Task: estimate the r2SCAN on r2SCAN+rVV10 geometries result for an O atom (bonded to O and 2 Hf of the surface) of adsorbed atomic O on pristine (-111) facet of m-HfO2 (adsorbed at an areal density of 0.76/nm²).
Answer: ground-state Bader charge of O -0.63 e

Q: What does HSE06 hybrid DFT give for Ge on Si's site next to interstitial H in α-quartz SiO2 in P3221 (in its lowest form at each charge) (remark: not checked against measurements)?
A: The minimum principal component of the elastic dipole tensor, charge state +1, Fermi level at the valence band maximum (positive for expansion) is -1.5 eV, the intermediate principal value of the force dipole tensor (elastic dipole, positive for dilation of the crystal) in the +1 charge state, EF at the valence band top is 0.5 eV and the largest principal value of the elastic dipole tensor in charge state +1 with the Fermi level at the VBM (positive for lattice expansion) is 1.3 eV.